DFT results

r2SCAN+rVV10 predicts that C₄H₁₄N₁₆O₂ (P1̄) has a hole mass (at 2° from a) of 4.5 m_e and a hole mass (at 8° from [111]) of 26 m_e.
r2SCAN gives LaIrAsF (P4/nmm) a plasma frequency of 1.10 eV, a rms Fermi velocity of 2.44 ×10⁵ m/s, a resistivity times mean free path of 105 ×10⁻¹⁶ Ω m², a lowest plasma frequency of 0.88 eV, a highest plasma frequency of 1.20 eV and a resistivity times mean free path along best axis of 86.1 ×10⁻¹⁶ Ω m².
r2SCAN gives 119Sn Mössbauer spectroscopy of Rh₅Sn₃ (Pbam) a mean isomer shift against CaSnO3 or SnO2 of 1.40 mm/s.
r2SCAN gives SrPt₄In₆ (I4̄2m) a permittivity at 633 nm (ε1) of 17 and a permittivity at 633 nm (ε2) of 20.
r2SCAN+rVV10 gives C₃H₆AgClN₄ (Pnma) a bulk modulus of 19 GPa.
r2SCAN predicts that Co₂Ni (I4₁/amd) has an interband ε2 (3 eV) of 18 and an interband ε2 (5 eV) of 4.0.
r2SCAN predicts that Sr₂Pd₃ZnAl₄ (P4̄m2) has a shear modulus of 20.6 GPa, a Young's modulus of 56.8 GPa, a Poisson ratio of 0.38, a density of 5.48 g/cm³, a hydrostatic bulk modulus of 79.6 GPa and a universal anisotropy index of 0.56.
r2SCAN gives YScAg2 (Fm-3m) a states at the Fermi level per eV per atom of its element (Y 4d) of 0.83, a states at the Fermi level per eV per atom of its element (Sc 3d) of 0.97 and a states at the Fermi level per eV per atom of its element (Ag 4d) of 0.062.